Crystal	Space group	Theory	Result
CuMnF4	P1	r²SCAN+U	ΔH_f -2.37 eV/atom
Ga3Co8Ta5	Pm-3m, No. 221	r²SCAN	magnetization M 0.62 μ_B/atom